DFT results

When the (001) face of Mn<sub>3</sub>P (Cmcm, No. 63) (thickness t = 6.9 Å) is calculated with r2SCAN+rVV10 (remark: not the ground state), the density of electronic states g(E) within roughly 0.2 eV on either side of the Fermi level is 0.588 states/eV per atom, the degree of spin polarisation around E<sub>F</sub> is -24.00 % and the largest single-site spin moment (m<sub>max</sub>) is 4.060 μ_B. We ran r²SCAN on the (110) face of ZnAg<sub>4</sub>Ca<sub>5</sub> (P4/mmm, No. 123) (thickness t = 7.8 Å) (remark: doubtful) and found that its density of electronic states g(E) within roughly 0.2 eV on either side of the Fermi level is 0.702 states/eV per atom. We ran r2SCAN+rVV10 on the (100) face of Al<sub>3</sub>Ga<sub>2</sub>O<sub>8</sub> (C2/m, No. 12) (thickness t = 13.5 Å) and found that its density of electronic states g(E) within roughly 0.2 eV on either side of the Fermi level is 0.546 states/eV per atom. When a 2D sheet of O3-cobalt dioxide (4 layers thick) is calculated with r²SCAN, the density of electronic states g(E) within roughly 0.2 eV on either side of the Fermi level is 0.643 states/eV per atom, the degree of spin polarisation around E<sub>F</sub> is -98.81 % and the largest single-site spin moment (m<sub>max</sub>) is 0.703 μ_B.